Cu1 La8 Sn2 (space group P-1), (0 1 0) surface, 6.4 Å slab; DFT-PBEsol; mean distance to the nearest neighbour 3.063 Å; distance between the film's outermost nuclei 4.806 Å; shortest distance between two atoms 2.908 Å
Ba3 Rh1 (space group Cmcm), (1 1 0) surface, 12.2 Å slab; hybrid DFT (HSE06); density of states within about 0.2 eV of the Fermi level 0.763 states/eV per atom
V4Pt5Au (space group P4/mmm), (110) surface, 7.6 Å film; PET-OMat-S (machine-learned potential); surface energy 2.27 J/m²
B1 Ga2 P3 (space group P3m1), (11-20) surface, 7.3 Å slab; r²SCAN+D3(BJ)-ATM; ionization potential 5.59 eV
Mo2 Se2 Te4 V1 (space group P3m1), neutral selenium antisite on the tellurium site (Se_Te) (site 1 of 4), 36-site supercell; DFT (LDA) (remark: doubtful: the moment doesn't fit the electron count, so bands are partly filled on this k-mesh); net spin moment of the cell 2.929 μB; largest spin moment on one atom 0.739 μB
Na2 Rb1 Se4 Ta1 (space group I-42m), bromine incorporated on the selenium sublattice (Br_Se), 1 in every 16 substituted; DFT-PBEsol (remark: doubtful: the cells may differ in a second way, such as a distortion that only some of them made, so their differences needn't come from the stated change); change in volume per atom -1.766 %
Ca2 Pd6 Si1 (space group R-3m), (0001) surface, 5.0 Å slab; DFT (r2SCAN); density of states within about 0.2 eV of the Fermi level 0.236 states/eV per atom
Ge3 La2 O2 Sc4 (space group I4/mmm), (1 0 1) surface, 12.6 Å slab; DFT (LDA); work function 2.81 eV
Bi3 Ca5 (space group P6_3/mcm), cadmium incorporated on the bismuth sublattice (Cd_Bi), 1 in every 12 substituted; DFT-PBEsol; density of states within about 0.4 eV of the Fermi level 0.390 states/eV per atom
Al2 C1 (space group P-3m1), tin incorporated on the aluminum sublattice (Sn_Al), 1 in every 18 substituted; r²SCAN+rVV10 (remark: doubtful); substitution energy 1.62 eV
F6 Ge2 Pb1 (space group C2/m); DFT-PBEsol; volume 16.9 Å³ per atom
RuRh, (10-11) film, about 9 Å thick ({20-21} on the underlying hexagonal axes), with Ni for the outermost Rh; DFT-PBEsol; work function 4.81 eV
Ga2 In3 Mg4 (space group C2/m); DFT-PBEsol; volume 21.2 Å³ per atom
C1 N1 Sc3 Sn1 (space group P-3m1); DFT (r2SCAN); lattice constant a 3.296 Å; lattice constant c 20.25 Å
Ca3AsP2 (space group P-62m), neutral Ca-on-As antisite, 36-atom cell, from the pure elements; DFT (LDA) (remark: doubtful: it includes the strain energy of another functional's geometry); formation energy 3.44 eV
Ga1 La2 N1 Y1 (space group P4/mmm), neutral gallium antisite on the lanthanum site (Ga_La), 30-site supercell; hybrid DFT (HSE06); density of states within about 0.4 eV of the Fermi level 0.451 states/eV per atom